First-principles data

## NiPdS2 [Pmmm]
DFT-PBE results
density: 5.41 g cm⁻³
signed distance to the hull of all other phases (positive above): 9 meV/atom
cohesive energy of the solid: 4.02 eV per atom
density of states at the Fermi level: 0.20 per eV per atom

## intermetallic CsK2Au3Bi2 [R-3m, No. 166]
r2SCAN+rVV10 results
density: 7.94 g cm⁻³
signed distance to the hull of all other phases (positive above): -15 meV/atom
cohesive energy of the solid: 2.83 eV per atom

## hexagonal Na3P
LAK results
density: 1.85 g cm⁻³
signed distance to the hull of all other phases (positive above): -169 meV/atom
expt.: density = 1.74 g/cm³

## YMn2O5(OH) [P21, No. 4]
r2SCAN+rVV10 results
density: 4.85 g cm⁻³
cohesive energy of the solid: 5.50 eV per atom

## barium titanium molybdenum oxide Ba2TiMoO6 [Fm-3m, No. 225]
DFT-r2SCAN results
density: 6.56 g cm⁻³
signed distance to the hull of all other phases (positive above): 5 meV/atom
cohesive energy of the solid: 6.16 eV per atom
density of states at the Fermi level: 0.25 per eV per atom

## LiAg3SeS [P-6m2, No. 187]
DFT-r2SCAN results
density: 5.87 g cm⁻³
signed distance to the hull of all other phases (positive above): 69 meV/atom
cohesive energy of the solid: 3.02 eV per atom

## Au3In5Sb [Imm2]
DFT-r2SCAN results
density: 9.82 g cm⁻³
signed distance to the hull of all other phases (positive above): 30 meV/atom
cohesive energy of the solid: 3.00 eV per atom
density of states at the Fermi level: 0.30 per eV per atom

## NiSO4·4H2O [P1, No. 1]
r2SCAN+rVV10 results
density: 2.67 g cm⁻³
signed distance to the hull of all other phases (positive above): 17 meV/atom
cohesive energy of the solid: 3.95 eV per atom

## Cs2SiTeO6 [P-31c, No. 163]
r2SCAN+rVV10 results
density: 4.59 g cm⁻³
cohesive energy of the solid: 4.52 eV per atom

## Cs2PdClF3 [Amm2, No. 38]
DFT-r2SCAN results
density: 4.21 g cm⁻³
signed distance to the hull of all other phases (positive above): -11 meV/atom
cohesive energy of the solid: 3.55 eV per atom

## intermetallic GdNi2Be3 [P6/mmm, No. 191]
DFT-r2SCAN results
density: 6.75 g cm⁻³
signed distance to the hull of all other phases (positive above): 55 meV/atom
cohesive energy of the solid: 4.41 eV per atom
density of states at the Fermi level: 0.56 per eV per atom

## TcP4 [Pbca]
DFT-r2SCAN results
density: 4.68 g cm⁻³
signed distance to the hull of all other phases (positive above): -70 meV/atom
cohesive energy of the solid: 4.45 eV per atom
expt.: density = 4.75 g/cm³ (r (orthorhombic), 298 K, X-ray density)

## silver vanadium oxide Ag2V4O11 [Cm, No. 8]
DFT-r2SCAN results
density: 4.39 g cm⁻³
signed distance to the hull of all other phases (positive above): 40 meV/atom
cohesive energy of the solid: 5.35 eV per atom

## vanadium molybdenum fluoride VMoF6 [Fm-3m, No. 225]
r2SCAN+U results
density: 3.41 g cm⁻³
signed distance to the hull of all other phases (positive above): 27 meV/atom

## cubic CsSnBr3
DFT-r2SCAN results
density: 4.13 g cm⁻³
signed distance to the hull of all other phases (positive above): -4 meV/atom
cohesive energy of the solid: 2.94 eV per atom

## scandium nickel tin telluride Sc2Ni2SnTe [R3m, No. 160]
DFT-PBE results
density: 6.50 g cm⁻³
signed distance to the hull of all other phases (positive above): 7 meV/atom
cohesive energy of the solid: 4.69 eV per atom

## gadolinium actinium oxide GdAcO3 [Pnma, No. 62]
DFT-r2SCAN results
density: 8.68 g cm⁻³
signed distance to the hull of all other phases (positive above): 8 meV/atom
cohesive energy of the solid: 6.87 eV per atom

## sodium holmium fluoride Na2Ho3F11 [P1, No. 1]
DFT-PBEsol results
density: 5.76 g cm⁻³

## Sc3Zr2In3 [P63/mcm]
DFT-r2SCAN results
density: 5.78 g cm⁻³
cohesive energy of the solid: 4.22 eV per atom
density of states at the Fermi level: 1.147 per eV per atom

## intermetallic Ce2MgFe2 [P4/mbm, No. 127]
DFT-r2SCAN results
density: 6.24 g cm⁻³
signed distance to the hull of all other phases (positive above): 187 meV/atom
cohesive energy of the solid: 3.63 eV per atom
density of states at the Fermi level: 1.12 per eV per atom

## neptunium iridium silicide NpIr2Si2 [I4/mmm, No. 139]
DFT-PBE results
density: 13.49 g cm⁻³
signed distance to the hull of all other phases (positive above): -134 meV/atom
cohesive energy of the solid: 6.55 eV per atom
density of states at the Fermi level: 0.88 per eV per atom

## vanadium molybdenum carbide V4MoC5 [P-6m2, No. 187]
DFT-PBE results
density: 6.37 g cm⁻³
signed distance to the hull of all other phases (positive above): 64 meV/atom
cohesive energy of the solid: 7.09 eV per atom
density of states at the Fermi level: 0.28 per eV per atom

## strontium germanide SrGe2 [Cmcm, No. 63]
DFT-r2SCAN results
density: 4.94 g cm⁻³
signed distance to the hull of all other phases (positive above): 234 meV/atom
cohesive energy of the solid: 3.52 eV per atom
density of states at the Fermi level: 0.53 per eV per atom

## barium zinc silicide BaZnSi [P4/nmm, No. 129]
DFT-r2SCAN results
density: 4.98 g cm⁻³
signed distance to the hull of all other phases (positive above): 57 meV/atom
cohesive energy of the solid: 3.13 eV per atom
density of states at the Fermi level: 0.11 per eV per atom